compound	space group	functional	result
BiZnFeO5	P21/c	r2SCAN+U	K_0 106 GPa
FeWO4	Pbcn, No. 60	r2SCAN+U	Fe 3d orbital occupancy per atom 6.1; mean energy of the filled iron 3d states measured from the valence band edge -3.24 eV; W 5d orbital occupancy per atom 3.0; mean energy of the filled tungsten 5d states measured from the valence band edge -5.99 eV; O 2p orbital occupancy per atom 4.9; mean energy of the filled oxygen 2p states measured from the valence band edge -4.40 eV
FeB	Cmcm	r²SCAN	L* 74; CIE a* 2; color parameter b* 1; C* value in CIELAB color space 2
NiCu5	Amm2	r²SCAN	DOS(E_F) 0.43 per eV per atom